Compound; Space group; System; Theory; Remark; Surface energy γ [J/m^2]
CaIrCoSi2; I-4m2; (100) surface, 5.9 Å film; PET-OMat-S (machine-learned potential); -; 1.72
Y3PtZn3Si2; P-62m, no. 189; (10-10)-oriented surface, 17.6 Å film; r²SCAN; -; 1.45
VIr2; I41/amd, no. 141; (001)-oriented surface, 5.8 Å film; r²SCAN+D3(BJ)-ATM; -; 3.80
Zr4ZnGa; P4/mcc, no. 124; (101)-oriented surface, 6.1 Å film; PET-MAD-S 1.6 (machine-learned potential); -; 1.81
Hf4AuZnC2; P-6m2, no. 187; (11-20)-oriented surface, 8.1 Å film; vdW-DF3-opt2; doubtful: it includes the strain energy of another functional's geometry; 2.17
BaSrTe2; R-3m, no. 166; (10-10)-oriented surface, 8.3 Å film; HSE03; doubtful: it includes the strain energy of another functional's geometry; 0.70
Ru4FeIr4; I4/mmm; (110) surface, 11.3 Å film; PBEsol; -; 3.52
V8Mo; I4/mmm, no. 139; (101)-oriented surface, 5.6 Å film; PET-MAD-S 1.6 (machine-learned potential); -; 2.94
BeZn4Se3Te2; Imm2, no. 44; (100)-oriented surface, 6.1 Å film; r²SCAN; -; 0.39
ZrNiCuAl; F-43m, no. 216; (110)-oriented surface, 8.6 Å film; PBEsol; -; 1.96
Ga2Al2N3P; R3m, no. 160; (11-20)-oriented surface, 8.2 Å film; PET-OMat-S (machine-learned potential); -; 0.92
Mg4Pt3; R-3m, no. 166; (0001)-oriented surface, 21.2 Å film; HSE06; doubtful: it includes the strain energy of another functional's geometry; 0.93
Ti2W2C3; C2/m; (110) surface, 8.7 Å film; HSE06; doubtful: it includes the strain energy of another functional's geometry; 3.25
NbMo; Fd-3m; (110) surface, 9.0 Å film; HISS; doubtful: it includes the strain energy of another functional's geometry; 2.90
K2UO4; I4/mmm, no. 139; (001)-oriented surface, 13.2 Å film; MACE-MPA-0 (machine-learned potential); -; 0.16
VNiGe; Pnma, no. 62; (110)-oriented surface, 7.7 Å film; PET-MAD-S 1.6 (machine-learned potential); -; 2.24
SrO; P63/mmc, no. 194; (10-11)-oriented surface, 9.0 Å film; HSE06; -; 0.98
HfTi2V2N5; I4/mmm, no. 139; (001)-oriented surface, 10.6 Å film; HSE06; doubtful: it includes the strain energy of another functional's geometry; 1.17
Nb4Mn5Al; P4/mmm, no. 123; (110)-oriented surface, 6.4 Å film; MACE-MPA-0 (machine-learned potential); -; 1.92
PtAg8; I4/mmm; (001) surface, 6.0 Å film; PET-OMAD-S (machine-learned potential); -; 1.26
Ca3PdCu; P21/m, no. 11; (010)-oriented surface, 4.2 Å film; optB88-vdW; -; 0.85
TaRu2Ge; I4/mmm; (100) surface, 10.3 Å film; BEEF-vdW; doubtful: it includes the strain energy of another functional's geometry; 2.22
CaCo4Sn6; I-42m, no. 121; (001)-oriented surface, 13.9 Å film; BLYP; doubtful: it includes the strain energy of another functional's geometry; 0.41
scheelite-type CaMoO4; I41/a; (101) surface, 14.2 Å film; PET-OMAD-S (machine-learned potential); -; 0.58